First-principles data

LiPdH (P4/mmm), r2SCAN structure
functional: r2SCAN + Boltzmann transport with a constant relaxation time
remark: this method missed its lab check on Hall coefficients for a constant mean free path; a component's sign depends on the scattering that is assumed
weak-field ordinary Hall coefficient at 295 K with the magnetic field along the a axis: -1.60 ×10⁻¹⁰ m³/C
295 K low-field ordinary Hall coefficient (B along c, electrons negative, holes positive): 3.02 ×10⁻¹⁰ m³/C
ordinary Hall coefficient R0 in the weak-field limit at 295 K, averaged over directions (negative for electron-like carriers): -0.056 ×10⁻¹⁰ m³/C

amorphous SiO2 slab terminated by 4.1 F per nm², reaction Mo(CO)6 → Mo(CO)5* + CO, supercell area 1.45 nm², p_gas = 10 Pa
functional: transition-state theory on r2SCAN+rVV10
remark: this method missed its lab check on sticking probabilities; one patch of a glass that a learned potential made; the saddle may be that of another motion; the slab has a lower form
log10 of the net rate per site in s⁻¹ at 150 °C, ignoring competing reactions: -11.1
log10 of the net rate per site in s⁻¹ at 250 °C, ignoring competing reactions: -8.7
log10 of the net rate per site in s⁻¹ at 350 °C, ignoring competing reactions: -7.1
log10 of the net rate per site in s⁻¹ at 450 °C, ignoring competing reactions: -6.0

vacant O site near the boundary between non-crystalline HfO2 and non-crystalline InGaZnO4, 0.5 Å into the amorphous InGaZnO4 from interface 2, total charge +1, reaction: H in the O vacancy → the vacancy + H on a nearby anion
functional: HISS
remark: one path at one site in one model; the products have a lower arrangement; not checked against measurements
energy of the transition state relative to the final state: 0.58 eV
energy of reaction (final minus initial state): 1.10 eV

reaction Mo(C6H6)* → Mo(cyclo[CCHCHCHCHCH])* + H* on Si-terminated hexagonal MoSi2(10-11)
functional: RPBE//rev-vdW-DF2
forward barrier Ea,fwd, referenced to the adsorbed reactant: 2.15 eV

reaction of F⁻(aq) with the low-k SiOCH model cluster SiF3-CH3 that breaks the Si–C bond, 1 further explicit water, etchant at 1 mol/L, associative path
functional: ωB97M-V/C-PCM//B3LYP-D4
remark: this method missed its lab check; no saddle was found, so a constrained structure stands in for it; in ωB97M-V/SMD it lies below a neighboring minimum, so is no barrier from that side; with so few waters the separated reactants lie too high, so the etchant seems too reactive
ΔG‡(TS1) vs. separated reactants (Si–F formation, 25 °C): 29.7 kJ mol⁻¹

reduced-density amorphous InGaZnO4 (ρ = 4.75 g cm⁻³), O atom (bonded to 1 In and 2 Ga; to 1 In, 2 Ga and 1 Zn without the defect; 3.22 Å from the defect) at interstitial H (charge -1; as a hydroxyl; nearest metals In at 2.5 Å, Zn at 2.5 Å, In at 2.8 Å, Ga at 2.9 Å and In at 3.0 Å)
functional: LAK on r2SCAN geometries
remark: such values missed their lab check; a learned potential made the glass; metals trap two of the electrons, and in HSE06 such forms are almost never as stable as charge +1
¹⁷O quadrupolar coupling constant C_Q: -3.43 MHz

amorphous 2:1:3 indium-gallium-zinc oxide, Ga atom (bonded to 5 O; to 4 O without the defect; 2.68 Å from the defect) at an O vacancy (charge +2; the missing O was bonded to 1 In, 1 Ga and 2 Zn; nearest metals Zn at 1.8 Å, In at 2.1 Å, Zn at 2.5 Å, Ga at 2.7 Å and Zn at 3.1 Å)
functional: r2SCAN
remark: not checked against measurements; a learned potential made the glass; includes a lasting rearrangement of the glass; without the cell's charged background, about 0.2 eV higher per unit of positive charge; with the core hole its sign may differ
Ga 1s binding energy shift in the initial-state approximation, relative to the Ga mean in the pristine film: 0.30 eV
Ga 1s BE shift (initial state only, same atom, defective minus pristine): 0.17 eV

splitting of chemisorbed MoOCl3 into adsorbed MoOCl2 and a chlorine adatom on Si-terminated Mo3Si(110)
functional: harmonic transition-state theory on rev-vdW-DF2
remark: this method missed its lab check on barriers
log10(kf/s⁻¹) at 200 °C: 11.6
log10(kf/s⁻¹) at 300 °C: 11.9
log10(kf/s⁻¹) at 400 °C: 12.1
log10(k_rev/s⁻¹) at 300 °C, per site at unit coverages: 9.4
log10 of the probability of reaction per surface impingement from the gas at 300 °C: 0.0

V_O–NH complex near the a-SiO2/a-InGaZnO4 interface (model 2), 6.6 Å from interface 1 on the amorphous InGaZnO4 side
functional: HSE06
remark: one site in one model; a nearby site is lower; a lower state of another sort isn't counted; a lower structure may be missing; the passivant doesn't stay bonded at the defect; not checked against measurements
binding energy (positive if bound) relative to a free NH radical, charge +2 before and after: 2.65 eV
binding energy with respect to a gas-phase NH radical (positive when bound) for EF at the valence band edge of amorphous InGaZnO4: 2.65 eV
NH binding energy Eb (vs. free radical, positive = bound, EF at a-InGaZnO4 midgap): 3.80 eV

Sc(cyclo[CCHCHCHCH])Cp adsorbed on Al/Sc-terminated Al3Sc(111)
functional: r2SCAN+rVV10//rev-vdW-DF2
remark: the same calculation in rev-vdW-DF2 missed its lab check
E_form (ref. Sc(s), CH4(g), H2(g)): 9.22 eV

adsorbate-free Cu(111), N atom (in C2H6N; bonded to 2 C, and to 2 Cu of the surface) of the adsorbed product of the step SiMe3(NMe2) → SiMe3* + NMe2*, θ = 1.14 nm⁻²
functional: r2SCAN ΔSCF on r2SCAN+rVV10 geometries
remark: not checked against measurements; the product may have lower forms
N 1s core-level shift vs. N bound to 2 C and Si in gas-phase DMATMS after adding the work function of the adsorbate-free surface: -1.26 eV
N 1s core-electron binding-energy shift excluding final-state screening, relative to N coordinated by 2 C and Si in gas-phase SiMe₃(NMe₂), once the work function of the surface without adsorbates is added: 1.94 eV
ΔBE_final(N 1s) (screening term, vs N bonded to 2 C and Si in gas-phase Me3SiNMe2, adsorbate-free surface WF added): -3.20 eV

amorphous In-Ga-Zn oxide (In:Ga:Zn = 3:1:2), In atom (neighbours O at 2.08, 2.09, 2.18, 2.39 and 2.53 Å; nearest metal Zn at 3.24 Å; 1.98 Å from the defect) with the most spin in its sphere at an O vacancy (charge +1; the missing O was bonded to 3 In; nearest metals In at 2.0 Å, In at 2.0 Å, In at 2.2 Å, Ga at 3.5 Å and Zn at 3.7 Å)
functional: HSE06 on r2SCAN geometries
remark: not checked against measurements; a learned potential made the glass; this method's Ga and In couplings were 30 to 70% too small in two measured radicals; the isotropic part lacks core polarization; this form is never the stable one in HSE06
A_iso(¹¹⁵In): 1914 MHz
weakest principal hyperfine coupling to the indium-115 nucleus: 1856 MHz
second-strongest principal hyperfine coupling to the indium-115 nucleus: 1857 MHz
A_max(¹¹⁵In) (hyperfine principal value of largest magnitude): 2029 MHz